r2SCAN+D3(BJ)-ATM+SOC predicts that neutral antisite Se on the S sublattice (Se_S) (site 4 of 6) in MoS3SeTa [P3m1] (36-atom cell) has an electronic density of states near the Fermi level (within about 0.4 eV) of 0.337 states/eV per atom.